DFT results

r²SCAN predicts that a neutral C vacancy in rhombohedral Al4C3 (R-3m) (site 6c at 0 0 0.22, C-rich) has a defect formation energy of 3.30 eV.
r²SCAN gives a neutral sulfur-site vacancy (v_S) in Ag₂V₃TeS₆ (Pm, monoclinic) (2c site (0.67, 0.33, 0.35), under S-rich conditions) (remark: ends as Te on S's site beside a vacancy of Te) a defect formation energy of 1.81 eV.
r²SCAN gives a neutral antimony-site vacancy (VSb) in Sr₃Ga₃Ge₂SbO₁₄ (P321, trigonal) (at the Sb-rich extreme) a defect formation energy of 11.32 eV.
r²SCAN predicts that a neutral zirconium-site vacancy (VZr) in ScZr₄N₅ (I4/m, tetragonal) (at the Zr-rich extreme) has a defect formation energy of 2.99 eV.
r²SCAN gives a neutral strontium-site vacancy (VSr) in scheelite-type SrMoO₄ (I4₁/a, tetragonal) (at the Sr-rich extreme) a defect formation energy of 11.55 eV.
r²SCAN predicts that a neutral oxygen-site vacancy (VO) in orthorhombic perovskite SrZrO₃ (Pnma, orthorhombic) (4c site (0.48, 0.25, 0.57), under O-rich conditions) has a defect formation energy of 7.10 eV.
r²SCAN predicts that a neutral Sb vacancy in OsSbSe (P21/c) (Sb-rich) has a defect formation energy of 4.07 eV.
r²SCAN predicts that a neutral Cu vacancy in Heusler Cu2ZrAl (Fm-3m) (Cu-rich) has a defect formation energy of 0.48 eV.